First-principles data

optB86b-vdW predicts that SrCaZn<sub>4</sub>Bi<sub>4</sub> [C2/m, monoclinic] (remark: doubtful: it includes the strain energy of another functional's geometry) has an E<sub>mix</sub> (ref. CaZn<sub>2</sub>Bi<sub>2</sub> and SrZn<sub>2</sub>Bi<sub>2</sub>, both P-3m1) of 3.127 meV per atom.